Calculated properties

LuGa₂AlO₆ in R3, No. 146 was studied in GGA-PBEsol, where its B0 equals 189 GPa.
Within SevenNet-0 (machine-learned potential), MnCu2 in Pnma (remark: doubtful: it relaxed to a cell whose proportions differ from the given one's by over 8%) is found to have a B0 of 82 GPa.